Formula & Case & Theory & Remark & log10(net TOF / s⁻¹) at 150 °C, without competing reactions & log10(net TOF / s⁻¹) at 250 °C, without competing reactions & log10(net TOF / s⁻¹) at 350 °C, without competing reactions \\
\hline
Ru(0001) (clean surface) & reaction RuO4 → RuO3* + O* at a full inhibitor layer of 1,2,4-triazole (bound by triazole → C2H3N3*; 3.8 per nm²), less one molecule per cell,, at a gas pressure of 10 Pa, in a 1.57 nm² simulation cell & transition-state theory on rev-vdW-DF2//r2SCAN+rVV10 & not checked against measurements; from a constrained structure, not a true saddle; with estimated vibrations & 4.3 & 4.3 & 4.2 \\